First-principles data

Formula; Space group; Case; Functional; Result
Cu₂Pt₉Ta; P4/mmm; -; hybrid DFT (HSE06); mean density of states in a window of roughly ±0.4 eV centred on E_F 0.640 states/eV per atom
Mn₂FeS₄; Cm; Ge substituting for Mn (Ge(Mn)) (6-fold site), 1 in 8; hybrid DFT (HSE06); "mean density of states in a window of roughly ±0.4 eV centred on E_F 0.079 states/eV per atom; near-E_F spin polarization 3.69 %; total spin magnetic moment of the cell 0.996 Bohr magnetons; largest atomic spin magnetic moment 4.436 Bohr magnetons"